CaCoGa5 in P4/mmm by DFT (r2SCAN) => bulk elastic modulus 78 GPa
TiTaVB6 in R3m by DFT (PBE) => bulk elastic modulus 280 GPa
UOCl3 in P42/mnm by r2SCAN+rVV10 => bulk elastic modulus 25 GPa
NaCaScO3 in C2 by DFT (r2SCAN) => bulk elastic modulus 122 GPa
RbNaTa2O6 in Fm-3m by DFT (r2SCAN) => bulk elastic modulus 209 GPa
PrIr2B2 in Fddd, nonmagnetic calculation by DFT (PBE) => bulk elastic modulus 191 GPa
YZrRh2 in Fm-3m by DFT (r2SCAN) => bulk elastic modulus 142 GPa
Pa2InGe2 in P4/mbm by DFT (r2SCAN) => bulk elastic modulus 91 GPa
IrSbS in Pca21 by DFT (r2SCAN) => bulk elastic modulus 153 GPa
Th2Ni2Sn in Cmmm by DFT (r2SCAN) => bulk elastic modulus 100 GPa
LuNiGe in Pnma by DFT (r2SCAN) => bulk elastic modulus 125 GPa
Ni3TeO6 (nickel orthotellurate) in R-3 by DFT (r2SCAN) => bulk elastic modulus 188 GPa
Zr3Pd in I-42m by DFT (r2SCAN) => bulk elastic modulus 113 GPa
Gd4Cd2As5 in P-3m1 by DFT (r2SCAN) => bulk elastic modulus 74 GPa
NiV2N2 in I4/mmm by DFT (r2SCAN) => bulk elastic modulus 227 GPa
NiSn(BO3)2 in R-3 by r2SCAN+U => bulk elastic modulus 176 GPa
Gd2CuBi2 in P63mc by DFT (r2SCAN) => bulk elastic modulus 64 GPa
RbLuO2 in R-3m by r2SCAN+rVV10 => bulk elastic modulus 98 GPa
GdNb2B6 in P6/mmm by DFT (r2SCAN) => bulk elastic modulus 241 GPa
BiF3 in P63/m by DFT (r2SCAN) => bulk elastic modulus 60 GPa
NaCoGeO4 in P2/m, no spin by DFT (r2SCAN) => bulk elastic modulus 105 GPa
EuAuGe in Imm2 by DFT (r2SCAN) => bulk elastic modulus 72 GPa
L12 HoAl3 by DFT (PBE) => bulk elastic modulus 78 GPa
KB3H in I4/mmm by DFT (r2SCAN) => bulk elastic modulus 44 GPa